Formula  Symmetry  Case  Functional  Work function [eV]
(110) RuNiAl2 surface  P4/mmm  6.3 Å thin film  r2SCAN  4.8